Calculated properties

PBEsol gives Ca2CoPd2Si (C2/m, monoclinic) a density of 6.29 g/cc, an E_compound − E_competing phases of 100 meV atom⁻¹ and a Fermi-level density of states of 0.47 per eV per atom. r2SCAN predicts that Mn7Ir4Ga (I-4m2) has a density of 12.19 g/cc, an E_compound − E_competing phases of -24 meV atom⁻¹, a crystal binding energy relative to isolated atoms of 4.93 eV per atom and a Fermi-level density of states of 0.46 per eV per atom.